Calculated properties

## NbN in P-6m2, partner: Zn(0001), face: (1 0 0)
r2SCAN+rVV10 results
interfacial adhesion work W_adh with Zn(0001) at the r²SCAN+rVV10 level: 2.67 J/m^2
r2SCAN+rVV10 wetting ratio with Zn(0001): 2.25